Computed values

| compound | space group | functional | remark | result |
|---|---|---|---|---|
| LaNi7Pt24 | Pm-3m | DFT (r2SCAN) | the magnetic order is undecided | net moment 0.28 μB per atom |
| NiZn20Si19P40 | P1 | DFT (r2SCAN) | - | largest atomic moment 0.94 μB; magnetisation 0.02 T; size of the spin polarisation at Fermi level 73 %; lead of parallel spins over the best other order 6 meV per magnetic atom |
| CsBa2BiI2 | P-3m1 | r²SCAN+rVV10 | - | net moment 0.00 μB per atom |
| Y2ScInN4 | P2/c | DFT (r2SCAN) | - | net moment 0.00 μB per atom |